DFT results

gold (Fm-3m, no. 225), Au-site Te at the (111) ISF
functional: r2SCAN (VASP)
tellurium Bader net charge at the nearest site to the fault plane: 0.4 e
d_min(Te–Au) at the site closest to the fault plane: 2.979 Å
off-site shift Δr(Te) at the site closest to the fault: 0.05 Å
Bader charge of Te far from the fault: 0.4 e
shortest Te–Au bond length far from the fault: 2.972 Å
distance of the Te atom from its ideal site in the bulk-like region far from the fault: 0.00 Å

germanium (#227), Te_Ge at the (111) intrinsic stacking fault, q = 0
functional: r2SCAN (VASP)
remark: the charge may not stay on the guest
tellurium Bader net charge at the nearest site to the fault plane: -0.2 e
d_min(Te–Ge) at the site closest to the fault plane: 2.751 Å
off-site shift Δr(Te) at the site closest to the fault: 0.02 Å
Bader charge of Te far from the fault: -0.2 e
shortest Te–Ge bond length far from the fault: 2.748 Å
distance of the Te atom from its ideal site in the bulk-like region far from the fault: 0.01 Å

aluminum antimonide (#216), Te_Sb at the (111) intrinsic stacking fault, q = +1
functional: r2SCAN (VASP)
tellurium Bader net charge at the nearest site to the fault plane: -1.4 e
d_min(Te–Al) at the site closest to the fault plane: 2.772 Å
off-site shift Δr(Te) at the site closest to the fault: 0.00 Å
Bader charge of Te far from the fault: -1.4 e
shortest Te–Al bond length far from the fault: 2.770 Å
distance of the Te atom from its ideal site in the bulk-like region far from the fault: 0.00 Å

SiC (P63mc), Te on Si's site at the single Shockley stacking fault (3,1) on (0001), 4H polytype, Zhdanov numbers counted towards the Si face, charge 0
functional: r2SCAN (VASP)
tellurium Bader net charge at the nearest site to the fault plane: 1.2 e
d_min(Te–C) at the site closest to the fault plane: 2.082 Å
off-site shift Δr(Te) at the site closest to the fault: 0.34 Å
Bader charge of Te far from the fault: 1.2 e
shortest Te–C bond length far from the fault: 2.113 Å
distance of the Te atom from its ideal site in the bulk-like region far from the fault: 0.35 Å

cadmium telluride (#216)
functional: r²SCAN
Bader charge of Te (on the site beside 4 Cd): -0.60 e
Bader charge of Cd (on the site beside 4 Te): 0.60 e

InSb (F-43m), Te on Sb's site at the intrinsic stacking fault on (111), charge +1
functional: r2SCAN (VASP)
tellurium Bader net charge at the nearest site to the fault plane: -0.6 e
d_min(Te–In) at the site closest to the fault plane: 2.961 Å
off-site shift Δr(Te) at the site closest to the fault: 0.00 Å
Bader charge of Te far from the fault: -0.6 e
shortest Te–In bond length far from the fault: 2.959 Å
distance of the Te atom from its ideal site in the bulk-like region far from the fault: 0.00 Å

AlN (P63mc), Te on N's site at the I2 stacking fault on (0001), charge +1
functional: r²SCAN
tellurium Bader net charge at the nearest site to the fault plane: -1.60 e
nearest-neighbour distance of Te at the site closest to the fault plane: 2.395 Å
Bader charge of Te far from the fault: -1.61 e
Te nearest-neighbour distance far from the fault plane: 2.399 Å

gaseous bis(tert-butyl)tellurium (Te(tBu)2), Te atom (bonded to 2 C), one molecule in free space
functional: r2SCAN on r2SCAN+rVV10 geometries
ground-state q_Bader(Te): 0.26 e
Bader charge on Te in the core-hole state, including the charge of the hole: 0.34 e

indium(III) nitride (#186), Te_N at the (0001) I1 stacking fault, q = +1
functional: r²SCAN
tellurium Bader net charge at the nearest site to the fault plane: -0.73 e
nearest-neighbour distance of Te at the site closest to the fault plane: 2.686 Å
Bader charge of Te far from the fault: -0.74 e
Te nearest-neighbour distance far from the fault plane: 2.685 Å

aluminum arsenide (#216), Te_As at the (111) intrinsic stacking fault, q = +1
functional: r²SCAN
tellurium Bader net charge at the nearest site to the fault plane: -1.49 e
nearest-neighbour distance of Te at the site closest to the fault plane: 2.691 Å
Bader charge of Te far from the fault: -1.49 e
Te nearest-neighbour distance far from the fault plane: 2.688 Å

gallium(III) arsenide (#216), tellurium at a substitutional arsenic site at the extrinsic stacking fault on the (111) plane, q = +1
functional: r2SCAN (VASP)
tellurium Bader net charge at the nearest site to the fault plane: -0.5 e
d_min(Te–Ga) at the site closest to the fault plane: 2.685 Å
off-site shift Δr(Te) at the site closest to the fault: 0.01 Å
Bader charge of Te far from the fault: -0.5 e
shortest Te–Ga bond length far from the fault: 2.684 Å
distance of the Te atom from its ideal site in the bulk-like region far from the fault: 0.00 Å

zinc(II) selenide (#216), tellurium on a selenium site at a coherent twin boundary (CTB) on (111), rotation twin, q = 0
functional: r²SCAN
tellurium Bader net charge at the nearest site to the fault plane: -0.61 e
nearest-neighbour distance of Te at the site closest to the fault plane: 2.591 Å
Bader charge of Te far from the fault: -0.61 e
Te nearest-neighbour distance far from the fault plane: 2.591 Å
relaxation volume at a bulk-like site far from the fault plane: 10.9 Å3